When CGaHf2 (R-3m) (ε_[11-20] = +0.75%, uniaxial) is calculated with HSE, the calculated band gap E_g is 0.00 eV.